Computed values

According to SCAN, Sc3LaSe6 in Imm2 has a hole mass (harmonic mean over directions) of 0.524 m_e. At the WC level, Li9NSe3 in Pm-3m shows a hole mass (harmonic mean over directions) of 0.687 m_e. At the r²SCAN+rVV10 level, Mg2Sn2SeTe3 in P3m1 shows a hole mass (harmonic mean over directions) of 0.604 m_e. At the LAK level, AgCuAl2S4 in I-42m shows a hole mass (harmonic mean over directions) of 0.912 m_e. At the GGA-PBEsol level, KSrGeO3F in P-6m2 (remark: doubtful) shows a hole mass (harmonic mean over directions) of 1.508 m_e. According to HISS, CS2 in P42/mnm (pressure: 2 GPa) (remark: doubtful) has a hole mass (harmonic mean over directions) of 0.701 m_e. According to GGA-PBEsol, Bi2AuK2Cs3 in R-3m (remark: doubtful) has a hole mass (harmonic mean over directions) of 0.828 m_e. According to PBEsol+D3, BiOF in R-3m has a hole mass (harmonic mean over directions) of 1.524 m_e. At the TASK level, TaReTe4 in Pmma shows a hole mass (harmonic mean over directions) of 0.879 m_e and a median energy of the optical transitions of 3.529 eV. At the r²SCAN+rVV10 level, Cu2GeSSe2 in Cmc21 (remark: doubtful) shows a hole mass (harmonic mean over directions) of 1.019 m_e. At the TASK level, ScAgS2O8 in C2/m (remark: doubtful) shows a hole mass (harmonic mean over directions) of 3.522 m_e. According to LMBJ, HfLa2CaO6 in R-3 has a hole mass (harmonic mean over directions) of 2.063 m_e. At the TASK level, C10H7N3 in P-1 (remark: doubtful) shows a hole mass (harmonic mean over directions) of 8.857 m_e. According to r²SCAN+D3(BJ), C6H16O4P2 in P-1 (remark: doubtful) has a hole mass (harmonic mean over directions) of 1.696 m_e. At the r²SCAN+D3(BJ) level, C16H22O8 in P-1 (at 1 GPa) (remark: doubtful: two programs disagree under rVV10) shows a hole mass (harmonic mean over directions) of 2.409 m_e. According to BEEF-vdW, Pb2SBr2 in R-3m has a hole mass (harmonic mean over directions) of 0.770 m_e, a shear modulus (Hill average) of 8.13 GPa, a Young's modulus (Hill average) of 21.10 GPa, an elastic constant C11 of 41.52 GPa and an elastic constant C12 of 13.27 GPa. According to WC, fluorite CaF2 has a hole mass (harmonic mean over directions) of 1.954 m_e. According to GGA-PBEsol, NaO2Br in C2/c has a hole mass (harmonic mean over directions) of 3.285 m_e, a shear modulus (Hill average) of 13.23 GPa, a Young's modulus (Hill average) of 34.04 GPa, a Poisson's ratio (Hill average) of 0.286 and a longitudinal speed of sound in a polycrystal of 3.494 km/s. According to GGA-PBEsol, Sr2ScAuO6 in Fm-3m (at 9 GPa) (remark: doubtful) has a hole mass (harmonic mean over directions) of 1.983 m_e. According to GLLB-SC, titanite-type CaGe2O5 in C2/c (at 8 GPa) has a hole mass (harmonic mean over directions) of 2.938 m_e. According to r2SCAN meta-GGA, HgCd2BeMg2Se6 in Pm has a hole mass (harmonic mean over directions) of 0.370 m_e. According to r2SCAN meta-GGA, CaSnO3 in R-3 (-4.5% biaxial strain in the (0001) plane, other dimensions held) (remark: doubtful) has a hole mass (harmonic mean over directions) of 2.384 m_e. At the r2SCAN meta-GGA level, GaInPt4Hf4Sb2 in I-4 shows a hole mass (harmonic mean over directions) of 0.414 m_e and a median energy of the optical transitions of 3.541 eV. At the GGA-PBEsol level, Cu4ZnCdSi2S4Se4 in P1 (-0.5% uniaxial strain along [010]) shows a hole mass (harmonic mean over directions) of 0.351 m_e, an energy relative to the unstrained cell of 0.146 meV/atom and a uniaxial stress, positive in tension of -0.417 GPa. At the GGA-PBEsol level, SrAl2ZrO6 in R32 (remark: doubtful) shows a hole mass (harmonic mean over directions) of 1.915 m_e. According to GGA-PBEsol, CuGeF6 in P-1 (remark: doubtful: the gap is so narrow that the bands may be inverted) has a hole mass (harmonic mean over directions) of 7.339 m_e. At the r2SCAN meta-GGA level, Ca4K2RbCsAs4 in I4mm shows a hole mass (harmonic mean over directions) of 1.023 m_e. At the r²SCAN+D3(BJ) level, InGaS2 in P3m1 (on the lattice of InGaSe2) shows a hole mass (harmonic mean over directions) of 0.641 m_e, a shear modulus (Hill average) of 10.88 GPa, a Young's modulus (Hill average) of 24.33 GPa, an elastic constant C11 of 68.02 GPa and an elastic constant C12 of 13.56 GPa. According to r²SCAN+rVV10, α-PbO in P4/nmm (+2% uniaxial strain along [100], other dimensions held) (remark: doubtful) has a hole mass (harmonic mean over directions) of 2.228 m_e. According to PBEsol+D3(BJ), Zn7HgS6Se2 in P3m1 has a hole mass (harmonic mean over directions) of 0.553 m_e. According to rVV10, C3H9ClSn in P21/m (pressure: 2 GPa) (remark: doubtful) has a hole mass (harmonic mean over directions) of 2.136 m_e. At the optB88-vdW level, C3H9ClSi in P21/m (pressure: 4 GPa) shows a hole mass (harmonic mean over directions) of 1.496 m_e.